Simulation summary

CdCu in Pnma, in the PdCd lattice | PBEsol (remark: without LO-TO splitting) | highest zone-center phonon frequency 162 cm-1
LuScIn4S8 in C2/m, -3% biaxial strain in the (010) plane | PBEsol (remark: without LO-TO splitting) | highest zone-center phonon frequency 307 cm-1